Calculated properties

Compound, Symmetry, Method, Result
RbUO3Cl, P21/m, r2SCAN, theoretical density 5.30 g/cm³; decomposition energy (negative if stable) -18 meV per atom; crystal binding energy relative to isolated atoms 5.60 eV per atom
WPdP8, P2/c, r2SCAN, calculated bandgap 0.00 eV
Si2IBr, P3m1, G0W0 from r²SCAN (with r²SCAN's spin-orbit coupling added), calculated direct QP gap (G₀W₀+SOC) 1.93 eV; lowest direct bandgap relative to the fundamental bandgap (one-shot GW with spin-orbit interaction) 0.00 eV
Cs2TeSeS, Cm, HSE06, calculated smallest direct gap 1.79 eV